Computed values

Task: estimate the transition-state theory on r²SCAN+rVV10 result for the reaction O-H* + Mo(NtBu)2(NMe2)2 → O-Mo(NtBu)2(NMe2)* + HNMe2 (Mo(NtBu)2(NMe2)2 = bis(tert-butylimido)bis(dimethylamido)molybdenum) at a full inhibitor layer of acetylacetone (enol) (bound by Hacac + OH* → C5H7O2* + H2O; 3.6 per nm²), less one molecule per cell, on amorphous Al2O3 with 7.2 OH per nm² (1.11 nm² cell, gas at 10 Pa) (remark: not checked against measurements; a lower path may exist; crowded by its periodic images; one patch of a glass that a learned potential made; the slab has a lower form; with estimated vibrations).
Answer: Arrhenius activation energy referenced to the adsorbed state at 250 °C 1.90 eV, base-10 logarithm of the Arrhenius A factor for reaction from the adsorbed precursor state in s⁻¹ at 250 °C 8.4 and log10 of the first-order rate constant for reaction of the adsorbed species, in s⁻¹, at 250 °C -9.9

Task: estimate the r²SCAN+rVV10 result for one Al atom on a free-standing trigonal-prismatic (1H) WS2 monolayer missing two adjacent S atoms from its upper face (adatom binding site reached from the lower side).
Answer: Bader charge of Al 0.99 e, μ_Al (Hirshfeld) 0.00 Bohr magnetons, total magnetic moment 1 Bohr magnetons, shortest Al-S distance 2.55 Å and shortest Al-W distance 3.30 Å

Q: What does ωB97M-V//ωB97X-D3(BJ) give for gaseous CuMe (name: methylcopper) (remark: not checked against measurements)?
A: The VIE is 8.71 eV, the first adiabatic ionization energy is 8.58 eV, the vertical electron affinity is 0.27 eV, the adiabatic EA is 0.31 eV and the VDE (anion) is 0.34 eV.

Q: What does optB88-vdW//r²SCAN+rVV10 give for the reaction MoO2Cl2 → MoO2Cl* + Cl* at a full inhibitor layer of pyrrole (bound by pyrrole → C4H4N* + ½ H2; 4.6 per nm²) on bare Mo(110) slab (1.54 nm² surface unit cell) (remark: not checked against measurements; other bonds change too; the inhibitors move aside, over an unknown barrier)?
A: The reaction energy from the separated reactants to the adsorbed products is -1.28 eV.

Q: What does PBEsol (partly with r²SCAN force constants) + T-matrix and Boltzmann transport give for C on Si's site in diamond cubic Si (Fd-3m) (neutral, 1e20 defects/cm³) (remark: the same calculation in r2SCAN missed its lab check)?
A: The avg. phonon-defect scattering rate (ΔM only, f = 1 THz) is 0.010 ns⁻¹, the avg. phonon-defect scattering rate (ΔM only, f = 1.5 THz) is 0.054 ns⁻¹, the avg. phonon-defect scattering rate (ΔM only, f = 2 THz) is 0.18 ns⁻¹, the avg. phonon-defect scattering rate (ΔM only, f = 3 THz) is 1.8 ns⁻¹, the avg. phonon-defect scattering rate (ΔM only, f = 4 THz) is 9.4 ns⁻¹ and the avg. phonon-defect scattering rate (ΔM only, f = 6 THz) is 30 ns⁻¹.

Q: What does r²SCAN + Boltzmann transport with electron-phonon scattering give for L12 ScGa3 (remark: this method missed its lab check)?
A: The phonon contribution to the electrical resistivity at 295 K is 12.5 micro-ohm cm and the λ_mfp at 295 K, from ρλ/ρ_e-ph is 7.35 nm.

Q: What does PBEsol on rescaled r²SCAN geometries give for Cl trapped at a vacancy of Pt in PtAl2 (Fm-3m) (Cl next to 8 Al, including the vacancy's formation, Cl taken from Cl2 gas, removed Pt referred to the pure element) (remark: not checked against measurements)?
A: The solution energy E_sol excluding zero-point energy is 1.91 eV and the solution energy including r2SCAN zero-point energy is 1.91 eV.

Task: estimate the r²SCAN-D4//ωB97X-D3(BJ) result for the gas-phase dissociative electron attachment e⁻ + HfCp(OH)3 → HfCp(OH)2 + OH⁻ (remark: not checked against measurements).
Answer: thermochemical threshold at 0 K 3.63 eV

Q: What does DFT (PBEsol) give for Sc-doped polar orthorhombic ZrO2 (Pca2₁) with Sc on 6.25% of cation sites and charge-compensating vacancies on 1.56% of O sites (one Zr30Sc2O63 quasi-random supercell as a single-domain (001) film, equibiaxial strain of +2%, Voigt axes set with 1 on the long axis and 3 on the polarization vector counted from the fluorite structure) (remark: not checked against measurements)?
A: The C44 is 72 GPa, the C55 is 60 GPa and the C66 is 89 GPa.

Q: What does ωB97M(2)//PBE0-D3(BJ) give for the gas-phase reaction ZrBr4 + H2S → ZrBr3(SH) + HBr (remark: not checked against measurements; the barrier from the reactants' complex may be much higher)?
A: The ΔH^‡ at 298 K for one step, referenced to isolated reactants is 70.9 kJ mol⁻¹.

Q: What does optB88-vdW//r²SCAN+rVV10 give for the reaction HfCl4 → HfCl3* + Cl* at a full inhibitor layer of butylphosphonic acid (bound by BuPO3H2 → PC4H10O3* + ½ H2; 5.7 per nm²), less one molecule per cell, on bare Ru(0001) slab (1.57 nm² surface unit cell) (remark: not checked against measurements; the inhibitors move aside, over an unknown barrier; the reference layer relaxed to a lower form)?
A: The reaction energy from the separated reactants to the adsorbed products is -1.52 eV.

Q: What does ωB97M-V//ωB97X-D3(BJ) give for electron-impact ion-pair formation from gas-phase CrO2(OH)2 yielding CrO2(OH)⁺ and OH⁻ (remark: not checked against measurements)?
A: The thermochemical threshold at 0 K is 11.92 eV.

Task: estimate the HSE06 on r²SCAN+rVV10 geometries result for monoclinic (P21/c) Hf0.5Zr0.5O2 (clamped to the polar phase's (111) plane at -1% biaxial strain, in its own lowest orientation, one quasi-random Hf16Zr16O64 cell) (remark: not checked against measurements; the monoclinic phase is strongly distorted).
Answer: calculated band gap 5.97 eV

Q: What does ωB97M-V//r²SCAN+rVV10 with a CCSD(T) cluster correction give for the etch step (*O)3Si(OH) + HI(g) → (*O)3SiI + H2O(g) (HI replacing OH) on OH-covered amorphous SiO2 (4.1 nm⁻²) (Si site with initial Si–O bond lengths of 1.59, 1.61, 1.64 and 1.65 Å, cell area 1.45 nm²) (remark: not checked against measurements; one patch of a glass that a learned potential made; one site of one small amorphous model; the surface is metastable, as it has a lower form)?
A: The E_ads of the reactant prior to reaction (more negative = stronger binding) is -0.27 eV, the energy of the separated products relative to the separated reactants is 0.76 eV, the final-state energy before desorption, relative to the separated reactants is 0.17 eV and the E_des of the gaseous product is 0.59 eV.

Q: What does HSE06 on r²SCAN geometries give for an O atom (bonded to 3 Ga; 3.09 Å from the defect) at interstitial H (charge +1; as a hydroxyl; nearest metals Ga at 2.3 Å, Zn at 2.4 Å, Ga at 3.3 Å, Zn at 3.3 Å and Zn at 3.4 Å) in amorphous InGaZnO_x (In/Ga/Zn molar ratio 1/3/2) (remark: such values missed their lab check; a learned potential made the glass)?
A: The electric quadrupole coupling constant C_Q of the O-17 nucleus is 5.95 MHz.

Task: estimate the rev-vdW-DF2 result for SiBr3I(a) → SiBr3(a) + I(a) on the Si-terminated (112) face of the tetragonal polymorph of MoSi2 (remark: this method missed its lab check; an adsorbate has partly split).
Answer: activation energy from the adsorbed reactant 0.47 eV

Q: What does HISS give for F on O's site in amorphous InGaZnO4 (cooled at 3 K/ps) (at an O site originally bonded to Ga at 1.85 Å, Zn at 1.96 Å, In at 2.16 Å, In at 2.38 Å) (remark: a learned potential made the glass; not checked against measurements; one site in one model)?
A: The O-vacancy filling reaction energy vs. ½F2 (q_empty = 0, q_filled = +1, E_F at CBM, favorable below zero) is -3.72 eV and the O-vacancy filling reaction energy vs. ½F2 (q_empty = +2, q_filled = +1, E_F at CBM, favorable below zero) is -5.98 eV.

Q: What does LAK on r²SCAN geometries give for a Zn atom (bonded to 4 O at 1.91 to 2.02 Å) in amorphous InGaZnO_x (In/Ga/Zn molar ratio 5/1/6) (pristine, quenched model 2) (remark: such values missed their lab check; a learned potential made the glass)?
A: The ⁶⁷Zn quadrupole coupling C_Q (eQV_zz/h) is 23.5 MHz.

Task: estimate the r²SCAN-D4/SMD//B3LYP-D4 result for Mo–O scission by 2 HF(aq) in the MoO2(OH)-OMoO2OH cluster representing MoO3 (3 more waters included explicitly, 1 mol dm⁻³ etchant with its components already associated, metal first takes up the new ligand) (remark: this method missed its lab check; the change with temperature is unreliable; the metal has fewer neighbors than in many solids, so may react far more easily than its film; the metal may hold too few waters; ωB97M-V's barriers on metals are below measured ones; forms with a further bridge, which can be much lower, were left out).
Answer: log10(k_Eyring/s⁻¹) per bond at 80 °C with 1 mol/L pre-associated etchant 7.9

Task: estimate the HISS result for a substitutional iron impurity at the hafnium site in monoclinic hafnium oxide (P21/c) (total magnetization (μB): 5 for q = -1, 4 for q = -2) (remark: such values missed their lab check).
Answer: full width at half maximum of the emission band at 0 K for electron capture at charge -1 0.58 eV

Task: estimate the ωB97M-V//ωB97X-D3(BJ) result for gaseous BMe(CH2tBu) (name: methyl(neopentyl)boron) (remark: not checked against measurements).
Answer: adiabatic EA 0.22 eV

Q: What does r2SCAN meta-GGA give for a Ga atom (bonded to 4 O at 1.84 to 1.87 Å) in amorphous InGaZnO_x (In/Ga/Zn molar ratio 2/3/1) (pristine, quenched model 2) (remark: such values missed their lab check; a learned potential made the glass; the sign means little, as η is near 1)?
A: The gallium-71 quadrupolar coupling C_Q is -10.7 MHz and the η (EFG) is 0.96.

Task: estimate the rev-vdW-DF2 result for the transition state of carbon in-diffusion at the (100) surface of iridium (between the most stable absorbed states of C at depths ≤ 2.15 Å and 2.15–4.3 Å, at 1.7 atoms/nm²) (remark: the real surface reconstructs, unlike this one).
Answer: C height above the topmost atoms of the clean surface -2.31 Å, d_min(C–Ir) 1.87 Å and Bader charge on C -0.43 e

Q: What does r2SCAN meta-GGA give for F on O's site in amorphous In-Ga oxide (In:Ga = 1:1) (charge -1, as a fluoride ion, with two electrons trapped near it, with F bonded to Ga at 2.06 Å, In at 2.21 Å, In at 2.33 Å) (remark: a learned potential made the glass; in a larger cell the conduction band may take its electrons)?
A: The largest harmonic vibrational wavenumber with only the defect atoms free to move is 381 1/cm and the Bader charge q_Bader of that F is -0.80 e.